trigonal MoW$_{2}$TiS$_{8}$ (P3m1, #156) was studied in PBE+D3(BJ), where its density of states within about 0.4 eV of the Fermi energy equals 0.135 states/eV per atom. BSCCO-2212 (Cu$_{2}$CaSr$_{2}$Bi$_{2}$O$_{8}$) (I4/mmm, #139) (3 GPa) was studied in r2SCAN, where its density of states within about 0.4 eV of the Fermi energy equals 0.155 states/eV per atom. Within PBE, monoclinic MoW$_{2}$VSi$_{8}$ (P2/m, #10) (-2% equibiaxial strain in (010)) is found to have a density of states within about 0.4 eV of the Fermi energy of 0.249 states/eV per atom, a strain-induced change in total energy of 19.45 meV/atom and an average in-plane stress (σ$_{xx}$ + σ$_{yy}$)/2 (tensile > 0) of -11.98 GPa. Within r2SCAN, Hf2ZrNbO8 (Pmm2) (+2% uniaxial strain along [100], other dimensions held) (remark: doubtful) is found to have a density of states within about 0.4 eV of the Fermi energy of 0.252 states/eV per atom.